r2SCAN run on chalcopyrite copper aluminum diselenide, under biaxial strain of -1% in the (100) plane (remark: without LO-TO splitting) finished: top zone-centre optical mode = 369 cm^-1
r2SCAN run on wurtzite-stannite CdCu2Se4Si, uniaxial ε_[010] = +3%, ε_⊥ = 0 (remark: without LO-TO splitting) finished: top zone-centre optical mode = 399 cm^-1
optB88-vdW run on CaPtN (space group P42/mmc) (remark: without LO-TO splitting) finished: top zone-centre optical mode = 869 cm^-1
HSE06 run on Mg2S3TeZn2 (space group #160), under biaxial strain of +0.75% in the (0001) plane (remark: without LO-TO splitting) finished: top zone-centre optical mode = 392 cm^-1